Simulation summary

| Formula | System | Method | Remark | Final-state energy with products adsorbed, relative to reactants at infinite separation [eV] | Reaction energy to the fully separated products, referenced to the separated reactants [eV] | E_des of the gaseous product [eV] |
|---|---|---|---|---|---|---|
| aminated monoclinic HfO2(001), with 3.8 bridging NH2 and 3.8 bridging OH per nm² | reaction N-H* + MoO2Cl2 → N-MoO2Cl* + HCl, 1.06 nm² cell | r2SCAN+rVV10 | not checked against measurements; the slab has a lower form | -1.27 | -0.62 | 0.65 |